Simulation summary

1. cyclo-CCCH₂CH₂CCHCH₂CH adsorbed on Rh(211): rev-vdW-DF2 shortest interfacial C–Rh bond, adsorbate C to surface Rh 2.06 angstrom, maximum C-C bond length within the adsorbate 1.56 angstrom